crystal; symmetry; system; theory; remark; result
orthorhombic Zn4STe3; Pmm2, No. 25; -; r2SCAN+D3(BJ)-ATM; -; formation energy -0.63 eV per atom
TiNbNi2Zn2; P-3m1; -; rMS-RPBEl; doubtful: it includes the strain energy of another functional's geometry; formation energy -0.28 eV per atom
trigonal AlGa2PSb2; P3m1, No. 156; -1.5% strain applied along the [1-100] axis; r2SCAN+SOC; -; density of states within about 0.2 eV of the Fermi level 0.022 states/eV per atom
monoclinic NbHfSi2O7; C2, No. 5; -; DFT-r2SCAN; -; formation energy -2.84 eV per atom